{"compound": "La₂MnFeSi₄", "space_group": "Amm2", "method": "r2SCAN", "log-log slope of magnetic moment versus volume": 1.26, "modulus of hydrostatic compression [GPa]": 88.4}
{"compound": "Sc3FeGa3Ge2", "space_group": "P-62m", "method": "r2SCAN", "log-log slope of magnetic moment versus volume": 2.73, "modulus of hydrostatic compression [GPa]": 97.8}
{"compound": "Zr₂Co₂Ir", "space_group": "Immm", "method": "r2SCAN", "log-log slope of magnetic moment versus volume": 8.01, "modulus of hydrostatic compression [GPa]": 179}
{"compound": "ZrMn₆Al₆", "space_group": "Imm2", "method": "r2SCAN", "log-log slope of magnetic moment versus volume": 1.15, "modulus of hydrostatic compression [GPa]": 98.4}
{"compound": "Cu₂FeSnS₄ (CFTS)", "space_group": "P4̄2m", "method": "r2SCAN", "log-log slope of magnetic moment versus volume": 0.25, "modulus of hydrostatic compression [GPa]": 76.9}
{"compound": "Y₅Co₂Te₂", "space_group": "Cmcm", "method": "r2SCAN+rVV10", "log-log slope of magnetic moment versus volume": 0.82, "modulus of hydrostatic compression [GPa]": 65.9}
{"compound": "Ni₃Pt₄", "space_group": "R3", "method": "r2SCAN", "log-log slope of magnetic moment versus volume": 0.53, "modulus of hydrostatic compression [GPa]": 217}
{"compound": "Zr₃Co₄Ge₂Si₂", "space_group": "Immm", "method": "r2SCAN", "log-log slope of magnetic moment versus volume": 2.83, "modulus of hydrostatic compression [GPa]": 162}
{"compound": "AgNiPdF₆", "space_group": "P4₂nm", "method": "r2SCAN+U", "log-log slope of magnetic moment versus volume": 0.02, "modulus of hydrostatic compression [GPa]": 106}
{"compound": "La₂Rh₄IrSb₃", "space_group": "P4̄m2", "method": "r2SCAN", "log-log slope of magnetic moment versus volume": 4.32, "modulus of hydrostatic compression [GPa]": 132}
{"compound": "FePt2", "space_group": "C2/m", "method": "r2SCAN", "log-log slope of magnetic moment versus volume": 0.43, "modulus of hydrostatic compression [GPa]": 217}
{"compound": "BaCoGa₂", "space_group": "Cmcm", "method": "r2SCAN", "log-log slope of magnetic moment versus volume": 0.86, "modulus of hydrostatic compression [GPa]": 46.1}